Computed values

Calculations on Cu_W at the (114)[1-10] symmetric tilt grain boundary in C11b WSi$_{2}$ (replacing tungsten 1.1 Å from the grain-boundary plane, one solute atom for every 0.82 nm²) with r2SCAN meta-GGA (remark: not checked against measurements) yield a solute segregation energy, referenced to a substitutional site in bulk WSi$_{2}$ (negative values favour segregation) of -1.78 eV.